DFT results

first intermediate in the aqueous cleavage of the Si-N bond of Si(NH2)F2-NHSiH3 (a cluster model of silicon nitride) by acid hydrolysis with H3O⁺, 3 further explicit waters, etchant at 1 mol/L, associative path; at this point: adduct by ωB97M-V/SMD//B3LYP-D4 → Si-N Wiberg bond order (bond to the leaving group) 0.81, intrinsic atomic orbital charge on the central Si 1.93 e, intrinsic atomic orbital charge on the leaving N -1.19 e, Si-O Wiberg bond order (new bond) 0.58